DFT results

At the rev-vdW-DF2 level, GaInTe2 (space group Pm, no. 6) (remark: doubtful) shows a density of states within about 0.4 eV of the Fermi level of 0.427 states/eV per atom. According to PET-OMAD-S (machine-learned potential), Cd2HgZn2Se5 (space group Cm) has a bulk modulus of 55 GPa. At the PBE level, SnGaNi6 (space group P-6m2, no. 187) shows a density of states within about 0.4 eV of the Fermi level of 0.864 states/eV per atom. At the PBE level, GeSiO4 (space group C2, no. 5) shows a calculated band gap of 4.25 eV. At the PBEsol level, the (311) surface of Co (space group Fm-3m) (10.4 Å film) shows a mean distance to the nearest neighbour of 2.387 Å, a distance between the film's outermost nuclei of 9.147 Å and a shortest distance between two atoms of 2.360 Å. According to PBEsol, Cu2Pt (space group I4/mmm, no. 139) has a density of states within about 0.2 eV of the Fermi level of 0.367 states/eV per atom and a mean Fermi velocity of 8.010 10⁵ m/s. At the B3LYP level, GeTiO4 (space group P312, no. 149) shows a calculated band gap of 5.94 eV. At the PBE level, Au2InGa2 (space group P63/mmc) shows a density of states within about 0.4 eV of the Fermi level of 0.372 states/eV per atom. At the LDA level, the (11-20) surface of BeGePAs (space group R3m, no. 160) (9.5-Å-thick slab) (remark: doubtful: the gap is so narrow that the bands may be crossed or inverted) shows a calculated band gap of 0.09 eV. According to PBE, the (11-20) surface of SnGe2SeTe2 (space group P3m1, no. 156) (6.3-Å-thick slab) (remark: doubtful: it includes the strain energy of another functional's geometry) has a surface energy of 0.41 J/m². At the LDA level, ScAl5N6 (space group P31m) (remark: doubtful) shows a hole mass (harmonic mean over directions) of 1.211 m_e. According to PBEsol, substitutional P on the C site (PC) (next to 6 Hf) in Ti2Hf2C3N (space group R-3m, no. 166) (8.33% P-doped) has a lattice constant a of 3.171 Å, a lattice constant c of 30.97 Å, a mean distance from the doped site to its 6 nearest neighbours of 2.404 Å and a change in volume per atom of 2.829 %. According to r2SCAN, a neutral In vacancy (site 1 of 3) in In3GaSb4 (space group R3m) (32-atom cell, from the pure elements) has a formation energy of 2.66 eV. At the LDA level, an atomically thin sheet of SnVSe4 (space group P2/m, no. 10) (thickness of 2 layers) shows a work function of 5.74 eV. According to r2SCAN, Fe2Pt2NiPd (space group P1) (remark: doubtful: it includes the strain energy of another functional's geometry) has a formation energy of -0.20 eV per atom. According to r2SCAN, the (11-20) surface of Al6NiRu (space group P-6m2, no. 187) (8.4-Å-thick slab) (remark: doubtful: it includes the strain energy of another functional's geometry) has a surface energy of 1.32 J/m². At the PBE level, the (110) surface of hawleyite (CdS) (12.4-Å-thick slab) shows an ionization energy of 5.99 eV. Measurements on CdS (phase not stated) find an ionisation energy of 6.7 eV (single crystal, (110) face, 1x1 surface). According to PBE, an atomically thin sheet of Sc2Sb6SeSTe10 (remark: doubtful) has an ionization energy of 4.71 eV. According to GFN1-xTB (tight binding), substitutional Sb on the Nb site (SbNb) (site 4 of 4) in Nb4Se7Te (space group P3m1, no. 156) (sublattice concentration 1/12) has a density of states within about 0.4 eV of the Fermi level of 1.035 states/eV per atom. According to rSCAN, an atomically thin sheet of AlB3N4 (remark: doubtful: the cell and its end members may not have kept one structure) has an energy of mixing from BN and AlN as such sheets of 273.9 meV/atom. According to PBE+D4, the (110) surface of rock-salt InN (space group Fm-3m) (11.5 Å film) has a work function of 4.42 eV. At the LDA level, substitutional Bi on the Ge site (BiGe) in GeSi7 (space group Pm, no. 6) (sublattice concentration 1/4) (remark: doubtful: it includes the strain energy of another functional's geometry) shows a substitution energy of 1.55 eV. According to HSE06@PBE, the (11-20) surface of GaAlAsSb (space group R3m) (8.4 Å film) has an ionization energy of 5.18 eV. According to PBEsol, the (001) surface of Hg2P3Cl (space group C2/c) (15.0 Å film) has a work function of 5.36 eV.